{"formula": "Si0.5Ge0.5(100)-(2×1), with one H on each dimer atom", "case": "etch step (*Si)Ge(OH)3 + H2O(g) + H2O(g) → *SiH + Ge(OH)4(g) + H2O(g) (H2O breaking the last Ge-Si back bond, with a second H2O as the proton's relay; once the site has reacted with 2 H2O), at the Ge that starts bonded to O at 1.78, O at 1.79, O at 1.80 and Si at 2.40 Å, whose 2.40 Å bond breaks, 1.22 nm² cell", "xc": "HSE06-D3(BJ)//r²SCAN+rVV10", "remark": "its k-points omit Γ, so the gap may be too wide; may include the relief of strain in an etched pit; one random arrangement of the alloy", "theoretical HOMO–LUMO gap of the thin slab after the step (including surface states, any gaseous product removed) [eV]": 2.24, "vacuum-aligned highest occupied level of the product slab, free of gaseous products [eV]": -5.31, "E_LUMO of the reacted slab (E_vac = 0, any gas product removed) [eV]": -3.07}